Compound	Symmetry	System	Method	Remark	Specific surface energy [J m⁻²]	experimental value
MgCdTe2	I-42d	(110) surface, 11.4 Å film	PBE+D3(BJ)	doubtful: it includes the strain energy of another functional's geometry	0.43	-
(001)-oriented TiGe₂O₆ surface	C2	film thickness 11.6 Å	GGA-PBEsol	doubtful: the cells may differ in a second way, such as a distortion that only some of them made, so their differences needn't come from the stated change	0.72	-
ScAlO3	R3c	(11-20) surface, 10.2 Å film	DFT-LDA	doubtful: it includes the strain energy of another functional's geometry	2.04	-
(112̄0)-oriented In₂NAs surface	P3m1	film thickness 5.8 Å	PET-MAD-S 1.6 (machine-learned potential)	-	0.50	-
(112̄0)-oriented NiAs-type NiBi surface	-	film thickness 8.2 Å	GGA-PBEsol	-	0.93	-
(010)-oriented Ga₂AlAs₃ surface	Imm2	film thickness 18.3 Å	GGA-PBE	-	0.55	-
(010)-oriented In₄P₂AsSb surface	Cm	film thickness 6.6 Å	GGA-PBE	-	0.48	-
(112̄0)-oriented WC-type NbN surface	-	film thickness 4.4 Å	GGA-PBEsol	-	3.24	-
(001)-oriented B20 RuSi surface	-	film thickness 7.1 Å	GGA-PBE	-	2.13	-
(010)-oriented LaLuO₃ surface	P2₁/m	film thickness 3.8 Å	GGA-PBE	-	0.82	-
(100)-oriented CaC2-type LuC₂ surface	I4/mmm	film thickness 7.0 Å	r²SCAN	-	1.43	-
(112̄0)-oriented Mg₃ZnO₄ surface	P3m1	film thickness 6.4 Å	MACE-MPA-0 (machine-learned potential)	-	1.24	-
(101̄0)-oriented InBi surface	P6₃/mmc	film thickness 10.8 Å	PET-MAD-S 1.6 (machine-learned potential)	-	0.35	-
(110)-oriented VNiSi surface	F4̄3m	film thickness 5.8 Å	WC	doubtful: it includes the strain energy of another functional's geometry	2.33	-
(110)-oriented zinc-blende ZnSe surface	F4̄3m	film thickness 12.0 Å	GGA-PBEsol	-	0.42	surface energy = 0.6 J/m² ((110) face, fracture energy, fracture experiments)
(112̄0)-oriented InAlCTe surface	R3m	film thickness 7.2 Å	GGA-PBE	-	0.22	-
(101̄0)-oriented CoPd surface	R3̄m	film thickness 5.3 Å	GGA-PBE	doubtful: it includes the strain energy of another functional's geometry	1.88	-
LiF	Fm-3m	(110) surface, 4.3 Å film	GGA-PBE	-	0.81	LiF (Fm-3m): surface energy = 0.34 J/m² (experimental)
(112̄0)-oriented WC-type TaC surface	-	film thickness 9.1 Å	GGA-PBE	doubtful: it includes the strain energy of another functional's geometry	2.62	TaC (phase not stated): mean surface energy = 1.29 J/m² (1373 K)
(010)-oriented WMoSi₄ surface	P2₁/m	film thickness 9.1 Å	PET-OMat-S (machine-learned potential)	-	2.02	-
(112̄0)-oriented C₂Si surface	P3m1	film thickness 8.8 Å	DFT-LDA	doubtful: it includes the strain energy of another functional's geometry	2.33	-
(010)-oriented HfSiO₄ surface	Cmmm	film thickness 13.0 Å	GGA-PBEsol	-	1.32	-
(001)-oriented IrS₂ surface	Pa3̄	film thickness 5.7 Å	GGA-PBEsol	-	0.90	-
(112̄0)-oriented Bi2Te3-type In₂Te₃ surface	-	film thickness 4.3 Å	PET-OMAD-S (machine-learned potential)	-	0.20	-
(110)-oriented LiIn surface	Pm3̄m	film thickness 4.7 Å	r²SCAN	-	0.45	-
(101̄0)-oriented alpha-Ta₂C surface	-	film thickness 13.4 Å	GGA-PBEsol	-	3.94	-
Sr2TiNbO6	I4/m	(100) surface, 11.3 Å film	SevenNet-l3i5 (machine-learned potential)	-	0.99	-
(100)-oriented Sc₃InN₄ surface	I4/mmm	film thickness 11.3 Å	DFT-LDA	doubtful: it includes the strain energy of another functional's geometry	1.36	-
(001)-oriented Ti₃CN₂ surface	I4/mmm	film thickness 19.1 Å	r²SCAN+rVV10	doubtful: it includes the strain energy of another functional's geometry	1.60	-
HgZn3S4	P3m1	(11-20) surface, 3.9 Å film	GGA-PBEsol	-	0.30	-
(101̄1)-oriented GeSb₂Se₄ surface	R3̄m	film thickness 10.6 Å	r²SCAN	doubtful: it includes the strain energy of another functional's geometry	0.01	-
(100)-oriented Sc₂Ni₂Sn surface	P4/mbm	film thickness 10.5 Å	r²SCAN	doubtful: it includes the strain energy of another functional's geometry	1.56	-